Simulation summary

With harmonic transition-state theory on rev-vdW-DF2, we obtain for HCOOH* + Cl* → HCOO* + HCl* on Rh(111) (remark: this method missed its lab check on barriers) a log10 of the forward rate constant in s⁻¹ (200 °C, per site at unit coverages) of 4.1, a log10 of the forward rate constant in s⁻¹ (300 °C, per site at unit coverages) of 5.7, a log10 of the forward rate constant in s⁻¹ (400 °C, per site at unit coverages) of 6.9 and a log10 of the backward rate constant in s⁻¹ (300 °C, per site at unit coverages) of 11.7. Calculations on the reaction Mo(cyclo[C(CHCH3)CHCHCHCHCH])* → Mo* + cyclo[C(CHCH3)CHCHCHCHCH]* on Mo(321) with harmonic transition-state theory on rev-vdW-DF2 (remark: this method missed its lab check on barriers; no saddle, as the path falls straight to the products) yield a log10 of the forward rate constant in s⁻¹ (200 °C) of 10.9, a log10 of the forward rate constant in s⁻¹ (300 °C) of 11.2, a log10 of the forward rate constant in s⁻¹ (400 °C) of 11.4 and a log10 of the backward rate constant in s⁻¹ (300 °C, per site at unit coverages) of 8.6. Calculations on CH2C(CH2)CH2O* + O* → CH2C(CH)CH2O* + OH* on Ru(10-15) with harmonic transition-state theory on rev-vdW-DF2 (remark: this method missed its lab check on barriers) yield a log10 of the forward rate constant in s⁻¹ (200 °C, per site at unit coverages) of -2.5, a log10 of the forward rate constant in s⁻¹ (300 °C, per site at unit coverages) of 0.2, a log10 of the forward rate constant in s⁻¹ (400 °C, per site at unit coverages) of 2.1 and a log10 of the backward rate constant in s⁻¹ (300 °C, per site at unit coverages) of 2.4.